When the splitting of CH3NH* into CH3* and NH* on the RuAl(100) surface with aluminum as the outermost layer is calculated with harmonic transition-state theory on optB88-vdW//rev-vdW-DF2 (remark: the same calculation in rev-vdW-DF2 missed its lab check on barriers), the base-10 logarithm of the forward reaction rate constant in s⁻¹ at 200 °C is -8.2, the base-10 logarithm of the forward reaction rate constant in s⁻¹ at 300 °C is -4.3, the base-10 logarithm of the forward reaction rate constant in s⁻¹ at 400 °C is -1.5 and the log10 of the reverse rate constant in s⁻¹ at 300 °C, per site at unit coverages is -7.0.
When the reaction Ru(cymene)(chd)* → Ru(cyclo[C(C(CH3)2)CHCHC(CH3)CHCH])(chd)* + H* on Ru(0001) precovered with 10.1 H per nm² (1.59 nm² cell, chd: 1,3-cyclohexadiene, cymene: p-cymene) is calculated with harmonic transition-state theory on rev-vdW-DF2 (remark: this method missed its lab check on clean surfaces' barriers; the search may have missed a lower arrangement of the layer; may be too fast, as any rise to the separated fragments isn't counted), the base-10 logarithm of the forward reaction rate constant in s⁻¹ at 200 °C is 10.5, the base-10 logarithm of the forward reaction rate constant in s⁻¹ at 300 °C is 10.9 and the base-10 logarithm of the forward reaction rate constant in s⁻¹ at 400 °C is 11.3.
When the reaction CH3NCH2* → CH3NCH* + H* on W(110) is calculated with harmonic transition-state theory on rev-vdW-DF2 (remark: this method missed its lab check on barriers), the base-10 logarithm of the forward reaction rate constant in s⁻¹ at 200 °C is 11.2, the base-10 logarithm of the forward reaction rate constant in s⁻¹ at 300 °C is 11.6, the base-10 logarithm of the forward reaction rate constant in s⁻¹ at 400 °C is 11.9, the log10 of the reverse rate constant in s⁻¹ at 300 °C, per site at unit coverages is 4.4 and the common logarithm of the reaction probability per molecule striking the surface from the gas at 300 °C is 0.0.
We ran harmonic transition-state theory on rev-vdW-DF2 on the surface reaction Mo(OH)Cl3* + H* ⟶ MoCl3* + H2O* on the Mo(110) slab (remark: this method missed its lab check on barriers; only an estimate, as no saddle converged; further bonds break past the saddle) and found that its base-10 logarithm of the per-site forward rate constant in s⁻¹ at 200 °C and unit coverages is -6.4, its base-10 logarithm of the per-site forward rate constant in s⁻¹ at 300 °C and unit coverages is -2.6, its base-10 logarithm of the per-site forward rate constant in s⁻¹ at 400 °C and unit coverages is 0.1 and its log10 of the reverse rate constant in s⁻¹ at 300 °C, per site at unit coverages is 13.1.